Computed values

At the r2SCAN+U level, tetragonal BaMnO4 (I4_1/a) shows a density of 4.56 g cm⁻³, a formation energy ΔE_cp relative to the most competing phases of 104 meV/atom and a density of states at the Fermi level of 0.09 per eV per atom. When BaMnO4 (Pnma) is measured, the density is 4.85 g/cm³ (298 K).
At the r2SCAN meta-GGA level, tetragonal LaScSb (I4/mmm) shows a density of 5.83 g cm⁻³, a formation energy ΔE_cp relative to the most competing phases of -16 meV/atom, a cohesive energy of 4.54 eV per atom and a density of states at the Fermi level of 0.66 per eV per atom.